Relaxed structures from a DFT study of an O dangling bond (backed by two Hf) near the interface of amorphous HfO2 on monolayer MoS2

They can include metastable forms and reference structures, such as a clean host or a free molecule. Learned potentials proposed many of the starting structures, and made any amorphous part.

A reaction's end (H8Hf46Mo16O96S32), relaxed in HSE06+D3(BJ):
198
Lattice="12.6898 0 0 0 10.9897 0 0 0 19.6023" pbc="T T T"
S 7.699 6.845 1.546
S 10.892 6.831 1.533
S 12.487 9.595 1.537
S 1.364 1.348 1.572
S 7.694 1.349 1.551
S 4.521 1.354 1.576
S 10.888 1.355 1.579
S 2.943 4.089 1.595
S 6.106 4.093 1.561
S 9.308 4.086 1.56
S 12.479 4.085 1.568
S 1.372 6.838 1.56
S 4.513 6.86 1.593
S 2.959 9.604 1.563
S 6.111 9.599 1.579
S 9.299 9.606 1.569
Mo 2.941 0.435 3.116
Mo 6.115 0.437 3.107
Mo 9.283 0.442 3.094
Mo 12.47 0.419 3.101
Mo 1.36 3.173 3.126
Mo 4.535 3.181 3.118
Mo 7.705 3.184 3.083
Mo 10.888 3.188 3.112
Mo 2.947 5.927 3.117
Mo 6.121 5.93 3.093
Mo 9.297 5.932 3.074
Mo 12.47 5.927 3.091
Mo 1.372 8.672 3.087
Mo 4.535 8.685 3.117
Mo 7.699 8.671 3.088
Mo 10.902 8.661 3.067
S 1.341 1.329 4.644
S 10.863 1.341 4.637
S 7.698 1.362 4.633
S 6.135 4.105 4.63
S 9.287 4.112 4.627
S 12.466 4.115 4.645
S 1.36 6.847 4.639
S 4.546 6.845 4.642
S 7.715 6.845 4.619
S 10.875 6.842 4.615
S 2.94 9.586 4.645
S 6.13 9.592 4.65
S 9.305 9.564 4.586
S 12.477 9.562 4.607
S 4.531 1.348 4.653
S 2.956 4.099 4.664
H 9.038 10.123 6.675
H 8.995 3.377 7.138
O 2.437 2.024 7.205
O 11.95 10.663 7.251
O 12.068 2.563 7.364
H 6.298 5.448 7.406
O 12.184 7.573 7.373
O 9.157 10.795 7.352
Hf 10.777 1.15 7.542
O 6.714 6.314 7.533
O 3.647 6.629 7.56
O 5.334 3.898 7.749
O 1.536 4.784 7.682
O 4.324 9.772 7.818
O 8.913 2.829 7.931
O 1.978 9.729 7.899
Hf 3.586 4.75 8.211
Hf 3.092 0.512 8.289
O 5.162 1.093 8.251
Hf 0.103 9.246 8.302
Hf 1.04 2.861 8.366
O 11.054 4.928 8.384
Hf 0.021 5.994 8.394
H 10.453 8.111 8.483
O 7.537 9 8.491
Hf 6.562 2.626 8.648
Hf 3.315 8.168 8.671
Hf 5.943 10.22 8.849
O 1.383 7.461 9.123
O 7.489 0.673 9.24
Hf 7.177 7.051 9.246
O 10.614 8.737 9.208
O 1.089 1.081 9.278
O 9.113 6.436 9.401
Hf 8.993 10.155 9.417
O 10.477 0.657 9.451
O 3.048 3.17 9.485
O 7.446 4.422 9.547
Hf 9.582 4.382 9.584
O 5.283 8.04 9.583
O 3.628 5.577 10.079
O 0.793 4.049 10.176
O 3.169 0.075 10.273
O 0.408 9.632 10.312
O 12.125 6.521 10.35
O 5.931 2.565 10.514
O 11.106 3.204 10.539
O 3.085 8.227 10.84
O 8.493 8.582 10.845
O 5.805 10.568 10.785
O 8.543 2.66 10.989
Hf 10.156 7.275 11.002
O 6.537 6.26 11.079
Hf 1.149 0.449 11.167
Hf 0.877 7.848 11.166
Hf 10.3 1.59 11.307
Hf 2.649 4.002 11.273
O 8.843 10.974 11.319
Hf 7.067 1.1 11.443
O 10.196 5.303 11.401
Hf 4.6 6.822 11.381
Hf 6.809 4.2 11.545
Hf 12.166 4.691 11.625
Hf 4.035 10.112 11.821
O 1.435 5.631 11.93
O 1.81 2.216 12.085
O 11.595 8.227 12.079
O 12.028 0.749 12.161
O 4.867 4.513 12.202
O 5.276 8.554 12.452
O 2.087 10.246 12.484
Hf 8.247 9.33 12.765
O 4.565 0.56 13.018
O 6.814 2.479 13.02
O 8.143 4.713 13.045
O 9.251 7.407 12.992
O 1.439 7.932 13.054
O 7.157 10.931 13.2
O 9.811 1.738 13.277
O 12.336 3.602 13.31
O 3.735 6.62 13.261
O 2.721 4.087 13.545
O 9.952 9.848 13.498
O 12.152 6.177 13.664
Hf 1.744 6.114 13.992
Hf 11.181 0.39 14.117
Hf 1.335 2.608 14.102
Hf 11.046 7.984 14.05
O 6.001 6.028 14.239
Hf 8.521 3.054 14.27
Hf 5.067 7.855 14.345
Hf 5.864 0.916 14.433
Hf 4.576 4.556 14.368
Hf 8.042 6.316 14.42
O 7.215 8.363 14.417
Hf 1.596 9.478 14.38
O 12.245 9.624 14.513
O 1.7 0.557 14.654
O 3.543 9.124 14.841
O 4.762 2.571 15.054
O 9.994 6.227 15.147
Hf 11.552 4.82 15.184
O 12.44 1.787 15.302
O 0.91 4.574 15.292
O 10.184 3.308 15.426
O 1.334 7.562 15.391
O 7.512 1.826 15.511
O 7.828 4.566 15.521
O 3.338 5.738 15.516
O 5.701 10.292 15.624
O 10.182 0.563 15.784
O 9.969 8.741 15.87
O 2.268 2.628 16.061
O 5.223 7.832 16.386
O 11.983 6.539 16.463
O 7.837 6.975 16.498
O 5.283 4.53 16.588
Hf 7.056 8.937 16.614
O 1.637 9.701 16.647
Hf 1.294 0.749 16.692
Hf 3.87 9.53 16.852
Hf 11.235 2.105 17.006
Hf 4.238 2.52 17.038
O 11.832 4.088 17.144
Hf 10.175 7.151 17.122
O 8.076 10.562 17.145
O 3.344 0.567 17.253
Hf 1.225 4.01 17.258
Hf 7.19 5.096 17.333
Hf 0.823 7.744 17.262
Hf 10.267 10.22 17.332
O 12.075 0.156 17.379
Hf 3.786 5.991 17.447
Hf 7.748 1.59 17.476
O 5.795 1.594 17.847
O 3.041 7.928 17.803
O 1.62 5.933 17.864
O 11.616 8.495 17.935
O 0.561 2.236 17.972
O 3.237 4.005 18.039
O 7.811 3.46 18.142
O 5.622 9.54 18.135
O 9.75 1.306 18.159
O 9.166 5.686 18.226
O 8.975 8.564 18.254
H 5.787 10.439 18.449
O 5.654 6.078 18.526
H 9.538 4.907 18.645
H 5.808 6.81 19.126
H 8.886 8.468 19.204
